DFT results

1. rhombohedral lanthanum iron oxide (#167), moments aligned ferromagnetically: SCAN calculated E$_{gap}$ 0.00 eV